Computed values

We ran DFT-r2SCAN on an In atom (bonded to 5 O at 2.06 to 2.45 Å) in low-density non-crystalline InGaZnO$_{4}$ (mass density 5.24 g/cm³) (melt-quench model no. 1, without defects) (remark: such values missed their lab check, which had only other elements; a learned potential made the glass; the sign means little, as η is near 1) and found that its ¹¹⁵In quadrupole coupling C_Q (eQV_zz/h) is -231 MHz and its asymmetry η$_{Q}$ of the quadrupole coupling tensor is 0.90.